We ran DFT-r2SCAN on K2SrZn2S4 (potassium strontium zinc sulfide) (No. 12) and found that its hole mass (harmonic mean over directions) is 0.967 m_e.
We ran r2SCAN+D3(BJ) on ZrSnS4 (zirconium tin sulfide) (No. 15) and found that its hole mass (harmonic mean over directions) is 0.794 m_e.